DFT results

[r²SCAN] TaPd8Au2 [C2/m]: absorption cross section per particle volume (C_abs/V) for a small sphere immersed in water, 400 to 700 nm = 13 μm²/μm³, absorption cross section per particle volume (C_abs/V) for a small sphere immersed in water, 700 to 1350 nm = 3.0 μm²/μm³
[r²SCAN] TaRuRhPt [Pmmm]: absorption cross section per particle volume (C_abs/V) for a small sphere immersed in water, 400 to 700 nm = 6.7 μm²/μm³, absorption cross section per particle volume (C_abs/V) for a small sphere immersed in water, 700 to 1350 nm = 3.3 μm²/μm³
[r²SCAN] ZrRhPdCu [F-43m]: absorption cross section per particle volume (C_abs/V) for a small sphere immersed in water, 400 to 700 nm = 13 μm²/μm³, absorption cross section per particle volume (C_abs/V) for a small sphere immersed in water, 700 to 1350 nm = 4.9 μm²/μm³
[r²SCAN] Gd2RuPt [P4/mmm]: absorption cross section per particle volume (C_abs/V) for a small sphere immersed in water, 400 to 700 nm = 17 μm²/μm³, absorption cross section per particle volume (C_abs/V) for a small sphere immersed in water, 700 to 1350 nm = 4.9 μm²/μm³
[r²SCAN] CaYPd4Ga2 [P-6m2]: absorption cross section per particle volume (C_abs/V) for a small sphere immersed in water, 400 to 700 nm = 29 μm²/μm³, absorption cross section per particle volume (C_abs/V) for a small sphere immersed in water, 700 to 1350 nm = 5.4 μm²/μm³
[r²SCAN] Y2PdCu [P2_1/m]: absorption cross section per particle volume (C_abs/V) for a small sphere immersed in water, 400 to 700 nm = 27 μm²/μm³, absorption cross section per particle volume (C_abs/V) for a small sphere immersed in water, 700 to 1350 nm = 6.2 μm²/μm³
[r²SCAN] NiRu3P8 [P2/m]: absorption cross section per particle volume (C_abs/V) for a small sphere immersed in water, 400 to 700 nm = 5.7 μm²/μm³, absorption cross section per particle volume (C_abs/V) for a small sphere immersed in water, 700 to 1350 nm = 3.0 μm²/μm³
[r²SCAN] CoNi3 [P6_3/mmc]: absorption cross section per particle volume (C_abs/V) for a small sphere immersed in water, 400 to 700 nm = 13 μm²/μm³, absorption cross section per particle volume (C_abs/V) for a small sphere immersed in water, 700 to 1350 nm = 3.3 μm²/μm³
[r²SCAN] NpMn2 [Fd-3m]: absorption cross section per particle volume (C_abs/V) for a small sphere immersed in water, 400 to 700 nm = 13 μm²/μm³, absorption cross section per particle volume (C_abs/V) for a small sphere immersed in water, 700 to 1350 nm = 2.6 μm²/μm³
[r²SCAN] SrCaZn4 [Imm2]: absorption cross section per particle volume (C_abs/V) for a small sphere immersed in water, 400 to 700 nm = 21 μm²/μm³, absorption cross section per particle volume (C_abs/V) for a small sphere immersed in water, 700 to 1350 nm = 5.7 μm²/μm³
[r²SCAN] TiNiZn [P-62m]: absorption cross section per particle volume (C_abs/V) for a small sphere immersed in water, 400 to 700 nm = 13 μm²/μm³, absorption cross section per particle volume (C_abs/V) for a small sphere immersed in water, 700 to 1350 nm = 4.6 μm²/μm³
[r²SCAN] Y2PdAu3 [Pmm2]: absorption cross section per particle volume (C_abs/V) for a small sphere immersed in water, 400 to 700 nm = 23 μm²/μm³, absorption cross section per particle volume (C_abs/V) for a small sphere immersed in water, 700 to 1350 nm = 7.8 μm²/μm³
[r²SCAN+rVV10] CaPdSb2 [Cmcm]: absorption cross section per particle volume (C_abs/V) for a small sphere immersed in water, 400 to 700 nm = 19 μm²/μm³, absorption cross section per particle volume (C_abs/V) for a small sphere immersed in water, 700 to 1350 nm = 7.7 μm²/μm³
[r²SCAN] Ca2Au3ZnGa4 [P-4m2]: absorption cross section per particle volume (C_abs/V) for a small sphere immersed in water, 400 to 700 nm = 25 μm²/μm³, absorption cross section per particle volume (C_abs/V) for a small sphere immersed in water, 700 to 1350 nm = 5.2 μm²/μm³
[r²SCAN] LaIrGa4 [Cmcm]: absorption cross section per particle volume (C_abs/V) for a small sphere immersed in water, 400 to 700 nm = 15 μm²/μm³, absorption cross section per particle volume (C_abs/V) for a small sphere immersed in water, 700 to 1350 nm = 4.3 μm²/μm³
[r²SCAN] LaMg5Ag2 [Immm]: absorption cross section per particle volume (C_abs/V) for a small sphere immersed in water, 400 to 700 nm = 22 μm²/μm³, absorption cross section per particle volume (C_abs/V) for a small sphere immersed in water, 700 to 1350 nm = 4.0 μm²/μm³
[r²SCAN] Zr3Ta2C5 [R-3m]: absorption cross section per particle volume (C_abs/V) for a small sphere immersed in water, 400 to 700 nm = 12 μm²/μm³, absorption cross section per particle volume (C_abs/V) for a small sphere immersed in water, 700 to 1350 nm = 14 μm²/μm³
[r²SCAN] Mg14ZnAl [Amm2]: absorption cross section per particle volume (C_abs/V) for a small sphere immersed in water, 400 to 700 nm = 4.3 μm²/μm³, absorption cross section per particle volume (C_abs/V) for a small sphere immersed in water, 700 to 1350 nm = 1.1 μm²/μm³
[r²SCAN] MgNi3Rh3P4 [P-6m2]: absorption cross section per particle volume (C_abs/V) for a small sphere immersed in water, 400 to 700 nm = 15 μm²/μm³, absorption cross section per particle volume (C_abs/V) for a small sphere immersed in water, 700 to 1350 nm = 5.3 μm²/μm³
[r²SCAN] Ca2MgN [R-3m]: absorption cross section per particle volume (C_abs/V) for a small sphere immersed in water, 400 to 700 nm = 46 μm²/μm³, absorption cross section per particle volume (C_abs/V) for a small sphere immersed in water, 700 to 1350 nm = 4.0 μm²/μm³
[r²SCAN] Pd8AgSn2 [Immm]: absorption cross section per particle volume (C_abs/V) for a small sphere immersed in water, 400 to 700 nm = 21 μm²/μm³, absorption cross section per particle volume (C_abs/V) for a small sphere immersed in water, 700 to 1350 nm = 4.9 μm²/μm³
[r²SCAN] RuAgAs [P4/nmm]: absorption cross section per particle volume (C_abs/V) for a small sphere immersed in water, 400 to 700 nm = 14 μm²/μm³, absorption cross section per particle volume (C_abs/V) for a small sphere immersed in water, 700 to 1350 nm = 3.1 μm²/μm³
[r²SCAN] V2InC [P6_3/mmc]: absorption cross section per particle volume (C_abs/V) for a small sphere immersed in water, 400 to 700 nm = 12 μm²/μm³, absorption cross section per particle volume (C_abs/V) for a small sphere immersed in water, 700 to 1350 nm = 4.8 μm²/μm³
[r²SCAN+rVV10] MgPt3O8 [R-3m]: absorption cross section per particle volume (C_abs/V) for a small sphere immersed in water, 400 to 700 nm = 5.6 μm²/μm³, absorption cross section per particle volume (C_abs/V) for a small sphere immersed in water, 700 to 1350 nm = 6.6 μm²/μm³
[r²SCAN] AgIn8Ga2 [Immm]: absorption cross section per particle volume (C_abs/V) for a small sphere immersed in water, 400 to 700 nm = 4.1 μm²/μm³, absorption cross section per particle volume (C_abs/V) for a small sphere immersed in water, 700 to 1350 nm = 1.0 μm²/μm³
[r²SCAN] LaAu2Ge2 [P4/nmm]: absorption cross section per particle volume (C_abs/V) for a small sphere immersed in water, 400 to 700 nm = 15 μm²/μm³, absorption cross section per particle volume (C_abs/V) for a small sphere immersed in water, 700 to 1350 nm = 6.4 μm²/μm³
[r²SCAN] MgAgAl2 [Cmcm]: absorption cross section per particle volume (C_abs/V) for a small sphere immersed in water, 400 to 700 nm = 8.3 μm²/μm³, absorption cross section per particle volume (C_abs/V) for a small sphere immersed in water, 700 to 1350 nm = 4.2 μm²/μm³
[r²SCAN+rVV10] Ba2IrZnN [P4/mmm]: absorption cross section per particle volume (C_abs/V) for a small sphere immersed in water, 400 to 700 nm = 25 μm²/μm³, absorption cross section per particle volume (C_abs/V) for a small sphere immersed in water, 700 to 1350 nm = 11 μm²/μm³
[r²SCAN] Pt9Cu2Au [P4/mmm]: absorption cross section per particle volume (C_abs/V) for a small sphere immersed in water, 400 to 700 nm = 14 μm²/μm³, absorption cross section per particle volume (C_abs/V) for a small sphere immersed in water, 700 to 1350 nm = 2.3 μm²/μm³
[r²SCAN] Sc3Mg2Zr [P4/mmm]: absorption cross section per particle volume (C_abs/V) for a small sphere immersed in water, 400 to 700 nm = 20 μm²/μm³, absorption cross section per particle volume (C_abs/V) for a small sphere immersed in water, 700 to 1350 nm = 5.9 μm²/μm³
[r²SCAN] YAgAu2 [Fm-3m]: absorption cross section per particle volume (C_abs/V) for a small sphere immersed in water, 400 to 700 nm = 40 μm²/μm³, absorption cross section per particle volume (C_abs/V) for a small sphere immersed in water, 700 to 1350 nm = 2.4 μm²/μm³
[r²SCAN] SrPt3 [R-3m]: absorption cross section per particle volume (C_abs/V) for a small sphere immersed in water, 400 to 700 nm = 18 μm²/μm³, absorption cross section per particle volume (C_abs/V) for a small sphere immersed in water, 700 to 1350 nm = 4.0 μm²/μm³